Crystal & Symmetry & Theory & Remark & Formation enthalpy [eV per atom] \\
\hline
SnSb3 & No. 166 & r²SCAN+SOC & doubtful: it includes the strain energy of another functional's geometry & 0.01 \\